Pca21-phase ZrO2 doped with 6.25% Y and 3.12% Ti (cation-site basis) and containing 1.56% compensating O vacancies (O-site basis), fully relaxed at zero stress, one Zr29Y2TiO63 special quasirandom structure, uniform switching path that exchanges the polar and spacer layers by r2SCAN (remark: not checked against measurements) → switching barrier 21.7 meV per formula unit, energy of the reversed state relative to the start, with the dopants left in place 7.7 meV per formula unit, spontaneous polarization (half the charge switched along c) 45.2 μC/cm²
wurtzite-structure AlN alloyed with Sc at 25% cation-site occupancy, Sc atoms filling entire columns along c, Al36Sc12N48 cell at zero stress, most favorable ferroelectric switching path found without constraints in 48 formula units by PBEsol (remark: not checked against measurements) → switching barrier 73.3 meV per formula unit
Pca21-phase ZrO2 doped with 6.25% Gd and 3.12% Ce (cation-site basis) and containing 1.56% compensating O vacancies (O-site basis), stress-free, one Zr29Gd2CeO63 SQS, homogeneous ferroelectric reversal along the tetragonal-mediated path by PBEsol (remark: not checked against measurements) → switching barrier 30.2 meV per formula unit, energy of the reversed state relative to the start, with the dopants left in place 24.1 meV per formula unit, spontaneous polarization (half the charge switched along c) 45.0 μC/cm²
ZrO2:(Gd,Ta) in the polar Pca2₁ phase, on 6.25% and 6.25% of cation sites respectively, zero external stress, single Zr28Gd2Ta2O64 SQS cell, concerted ferroelectric switching by O migration across the cation layers via Pbcm by r2SCAN (remark: not checked against measurements) → switching barrier 136.0 meV per formula unit, energy of the reversed state relative to the start, with the dopants left in place 0.0 meV per formula unit, spontaneous polarization (half the charge switched along c) 68.1 μC/cm²